DFT results

wurtzite ZnO (P63mc), Ag on Zn's site next to In on Zn's site, charge +1, spin 1/2, about C1 symmetry, nucleus: In with 4 O at 2.01 to 2.06 Å, part of the defect, 3.55 Å from the atom with the most spin by r2SCAN on HSE06 geometries -> e²Qq/h of ¹¹⁵In -90.4 MHz, N↑ − N↓ in the atom's Voronoi cell 0.000 electrons
c-indium(III) oxide, nitrogen-gallium pair (N_O–Ga_In), charge +3, spin 1, on the In site with 6 O at a mean 2.19 Å, about C1 symmetry, nucleus: In with 6 O at 2.09 to 2.44 Å, 3.3 Å from the atom with the most spin by PBEsol on HSE06 geometries (remark: the ground state is unsure; the isotropic part lacks core polarization) -> A_iso(¹¹⁵In) 32.7 MHz, axial hyperfine parameter b for indium-115 (with A∥ = a + 2b) 3.79 MHz
BaF2 surface with (111) orientation, reaction Ba* + 2 F* + 2 H(Me2amd)(g) → Ba vacancy + Ba(Me2amd)2(g) + 2 HF(g) (Me2amd = N,N'-dimethylacetamidinate) at a top Ba atom (originally bonded to 7 F), 1.48 nm² surface cell by r2SCAN+rVV10 (remark: this method missed its lab check on which materials etch) -> energy of the overall reaction per atom removed 7.39 eV
monoclinic HfO2 (P21/c), Lu on Hf's site next to interstitial Cu, charge -1, spin 1/2, about C1 symmetry, nucleus: O with 1 Cu at 1.96 Å, 2 Hf at 2.07 to 2.11 Å and 1 Lu at 2.22 Å, 1.96 Å from the atom with the most spin by HSE06 (remark: this charge is never the stable one) -> PAW-sphere p spin population of the atom 0.056 electrons
a-GaZnO (Ga:Zn = 1:2), O atom (neighbours Ga at 1.81 Å (which has 3 O), Ga at 1.85 Å (4 O), Zn at 1.92 Å (3 O); 2.54 Å from the defect) at an O vacancy (charge 0; the missing O was bonded to 3 Ga and 1 Zn; nearest metals Ga at 1.6 Å, Ga at 1.7 Å, Ga at 2.1 Å, Zn at 2.4 Å and Ga at 3.1 Å), 1 eV smearing, energy calibration from the experimental ZnO peak position by LAK with a full core hole on r2SCAN geometries (remark: such values missed their lab check; a learned potential made the glass) -> photon energy of the 5th of 5 absorption maxima at the oxygen K edge 546.0 eV
film of HfO2 on SiO2-covered Si(110), Hf atom (bonded to 6 O at 1.89 to 2.72 Å; 5.2 Å from the defect's centre; 2.2 Å into the amorphous HfO2 from the SiO2/HfO2 interface nearest the channel's lower face) at interstitial H (charge -1; 3.7 Å into the amorphous HfO2 from the SiO2/HfO2 interface nearest the channel's lower face) in a stack by r2SCAN ΔSCF on HSE06 geometries (remark: atoms' shifts narrowly missed their lab check; one small model of the interface; includes a wider rearrangement of the stack; without the defect, a final state kept from drawing electrons into an empty level; a final state kept from drawing electrons into an empty level; the frozen core made Hf's shifts 21% too large in test molecules) -> ΔBE (Hf 4f, same atom, with defect minus without) 0.15 eV
elementary step Rh(CH2CHCH2)3* → Rh(CH2CHCH2)2(CH2CHCH)* + H* on NH-covered Rh(211) with 7.9 preadsorbed NH per nm², surface cell area 1.78 nm² by optB88-vdW//rev-vdW-DF2 (remark: the same calculation in rev-vdW-DF2 missed its lab check on clean surfaces' barriers; the layer rearranges into a higher form than its reference, and a lower one may exist; the barrier may be too low, as DFT didn't follow the whole path; it binds differently on the clean surface) -> change in apparent activation energy relative to the clean surface, both measured from the gas phase 3.04 eV
ZrC (zirconium monocarbide) (Fm-3m, No. 225), antimony in an interstitial position (Sb_i) by optB86b-vdW on r2SCAN geometries (remark: not checked against measurements; it pushes an atom of C off its site) -> solution energy of Sb relative to bulk Sb 8.23 eV
zircon-type ZrSiO4, hydrogen in an interstitial position (H_i), M_tot = 0 μ_B at q = +1, M_tot = 1 μ_B at q = 0 by HSE06 (remark: one charge is never the lowest (negative U); from an extrapolated curve; such values missed their lab check) -> Franck–Condon relaxation energy in charge state 0 after a vertical transition from charge state +1 0.78 eV, SHR in charge state 0, from the geometry of charge state +1 13
HCOOH* → COOH* + H* on Ru(0001) with 1.3 nm⁻² of preadsorbed 1,3-cyclohexadiene, 1.59 nm² cell, chd: 1,3-cyclohexadiene by RPBE//rev-vdW-DF2 (remark: the search may have missed a lower arrangement of the layer; the clean surface's cell may differ in width) -> change in apparent activation energy relative to the clean surface, both measured from the gas phase 0.05 eV
the aqueous cleavage of the Ge-O bond of Ge(OH)3-OGe(OH)3 (a cluster model of GeO2) by HF, 2 further explicit waters, etchant at 1 mol/L, associative path by LC-ωPBE-D3(BJ)/SMD//B3LYP-D4 (remark: this method missed its lab check) -> G(reactant complex) − G(separated reactants) at 25 °C 17.5 kJ mol⁻¹, Gibbs free energy of the first transition state (Ge-F bond formation and H transfer) relative to the separated reactants at 25 °C 46.5 kJ mol⁻¹, Gibbs energy change from the separated reactants to the first intermediate (adduct) at 25 °C 30.6 kJ mol⁻¹, G(INT2, adduct) − G(separated reactants) at 25 °C 20.5 kJ mol⁻¹, product-complex free energy at 25 °C, referenced to the free reactants 19.1 kJ mol⁻¹
amorphous In-Ga oxide (In:Ga = 1:1), O atom (bonded to 1 In and 2 Ga at 1.85 to 2.17 Å), defect-free, quenched sample 6 by r2SCAN with semicore states (remark: such values missed their lab check; a learned potential made the glass) -> ¹⁷O C_Q 3.86 MHz
diamond-cubic Ge (Fd-3m), Cd on Ge's site, at the measured lattice, charge 0, spin 1, about C3v symmetry, nucleus: Ge with 4 Ge at 2.44 to 2.46 Å, 2.44 Å from the atom with the most spin, mean of 6 alike by PBEsol on HSE06 geometries (remark: probably depends on the cell's size; sensitive to the k-mesh; the isotropic part lacks core polarization) -> ⁷³Ge isotropic HF parameter a -0.57 MHz, ⁷³Ge anisotropic hf coupling A_aniso (A∥ = A_iso + 2A_aniso) -0.74 MHz
H3O⁺-mediated hydrolysis of the Si–C bond of the SiC or SiCO model cluster SiF3-CH2CH2SiH3 in water, associative pathway, 3 additional explicit waters, etchant concentration 1 mol/L by LC-ωPBE-D3(BJ)/SMD//B3LYP-D4 (remark: this method missed its lab check; probably too high, as the hydronium must stay beside the bond) -> Gibbs free energy barrier at 25 °C (largest rise from the reactants or any preceding minimum) 179.0 kJ mol⁻¹, log₁₀(k_TST/s⁻¹) per bond (25 °C, [etchant] = 1 M) -18.6
monolayer of NbOCl2 isostructural with NbOI2, at +4% strain along the halogen-bridged axis with the other axis held, uniform polarization reversal at fixed lattice, s is the path length over all atoms by r2SCAN+rVV10 (remark: not checked against measurements) -> relative energy at s = 0.04 Å 3.0 meV per 8-atom cell, relative energy at s = 0.09 Å 12.3 meV per 8-atom cell, relative energy at s = 0.13 Å 17.3 meV per 8-atom cell, relative energy at s = 0.18 Å 10.5 meV per 8-atom cell, relative energy at s = 0.24 Å 5.7 meV per 8-atom cell
TiAl3 (titanium trialuminide) (I4/mmm, No. 139), argon trapped by the aluminum vacancy, most favorable of the nonequivalent Al sites, Ar surrounded by 4 Ti and 8 Al atoms by r2SCAN+rVV10 on rescaled r2SCAN geometries (remark: not checked against measurements; the lowest interstitial has a host atom off its site, which may take a high barrier to reach; in the undisturbed crystal it would dissolve less, bind to vacancies much more strongly and perhaps move faster) -> ZPE-uncorrected E_bind(Ar_i–vacancy) with attraction taken as positive 4.76 eV, energy released when the vacancy captures an interstitial Ar atom (positive if exothermic, with r²SCAN zero-point correction) 4.76 eV
alpha-quartz silicon dioxide (P3221, No. 154), lithium-magnesium pair (Li_i–Mg_Si), charge +1, spin 1, about C2 symmetry, nucleus: Si with 4 O at 1.60 to 1.63 Å, 3.69 Å from the atom with the most spin, mean of 2 alike by DD-PBE0 on HSE06 geometries (remark: the ground state is unsure) -> N↑ − N↓ in the atom's Voronoi cell 0.000 electrons
Si(100)-(2×1) with one NH2 and one H coadsorbed on each dimer in a non-alternating arrangement along the row, surface N atom (bonded to 2 H and Si, and to Ga of the adsorbate; donating an H bond to N; 0.1 Å below the adsorbate-free surface's top heavy atom) beside intact adsorbed GaMe3, adsorbate coverage of 0.85 per nm² by r2SCAN ΔSCF on r2SCAN+rVV10 geometries (remark: its lab check passed, but had no case like this) -> N 1s BE (vs. E_vac of the adsorbate-free surface, one-point calibration to experiment) 402.94 eV
amorphous In-Ga-Zn oxide (In:Ga:Zn = 2:1:3), Zn atom (bonded to 4 O; 3.34 Å from the defect) at interstitial H (charge -1; as H on metal; nearest metals Zn at 1.7 Å, In at 1.8 Å, Zn at 2.7 Å, Zn at 2.8 Å and Zn at 3.0 Å) by HSE06 on r2SCAN geometries (remark: such values missed their lab check; a learned potential made the glass; usually not the lowest form at this charge; includes a lasting rearrangement of the glass) -> ⁶⁷Zn quadrupolar coupling constant C_Q -19.9 MHz
theta-aluminum oxide (C2/m, No. 12), gallium in an interstitial position (Ga_i), ground-state configuration along the migration path by r²SCAN (remark: a rival form or path lies close; not checked against measurements) -> defect relaxation volume in charge state +3 at EF = E_VBM 15.0 Å3, trace of the relaxation volume tensor for q = +3, EF at the CBM 36.5 Å3
amorphous InGaZnO4 capped with amorphous HfO2, O vacancy with added 2 H (charge +2; 5.1 Å into the amorphous InGaZnO4 from the interface; nearest its centre are H at 1.3 Å, H at 1.4 Å and O at 1.8 Å) in a stack by PBEsol on HSE06 geometries (remark: atoms' shifts narrowly missed their lab check; one small model of the interface; includes a wider rearrangement of the stack; the passivant doesn't stay bonded at the defect) -> defect-induced Zn 2p BE shift in the initial-state approximation (one atom, 2.6 Å from the defect center) 0.58 eV, defect-induced Ga 2p BE shift in the initial-state approximation (one atom, 2.9 Å from the defect center) 0.55 eV, defect-induced O 1s BE shift in the initial-state approximation (one atom, 3.2 Å from the defect center) 0.37 eV, defect-induced In 3d BE shift in the initial-state approximation (one atom, 3.3 Å from the defect center) 0.71 eV, defect-induced O 1s BE shift in the initial-state approximation (one atom, 3.3 Å from the defect center) 0.25 eV, defect-induced Zn 2p BE shift in the initial-state approximation (one atom, 3.5 Å from the defect center) 0.36 eV
Al (Fm-3m), randomly placed Ge atoms on Al sites, 5.8 per 100 lattice sites by PBEsol -> RMS atomic displacement from lattice sites 0.02 Å, ε₁,max over all cells, relative to the perfect crystal at equal volume, ±2 points 1.3 %
the gas-phase silylation MoBr4 + Si2Cl6 → Mo(SiCl3)Br3 + SiBrCl3 by transition-state theory with Eckart tunneling on ωB97M-V//ωB97X-D3(BJ) (remark: not checked against measurements) -> log₁₀ of the rate coefficient in cm³ molecule⁻¹ s⁻¹ at 100 °C in the high-pressure limit -40.9, log₁₀ of the rate coefficient in cm³ molecule⁻¹ s⁻¹ at 200 °C in the high-pressure limit -35.5, log₁₀ of the rate coefficient in cm³ molecule⁻¹ s⁻¹ at 300 °C in the high-pressure limit -32.0, log₁₀ of the rate coefficient in cm³ molecule⁻¹ s⁻¹ at 400 °C in the high-pressure limit -29.5
a-InGaZnO (In:Ga:Zn = 2:1:1), Zn atom (bonded to 3 O and 1 H; to 4 O without the defect; 1.88 Å from the defect) at an O vacancy holding one H (charge -1; as H on metal; the missing O was bonded to 1 In, 2 Ga and 1 Zn; nearest metals Ga at 1.6 Å, Ga at 1.6 Å, Zn at 2.1 Å, In at 2.1 Å and In at 3.7 Å) by LAK on r2SCAN geometries (remark: such values missed their lab check; a learned potential made the glass; it may ionize in a larger cell; metals trap two of the electrons, and in HSE06 such forms are almost never as stable as charge +1) -> ⁶⁷Zn quadrupolar coupling constant C_Q 33.9 MHz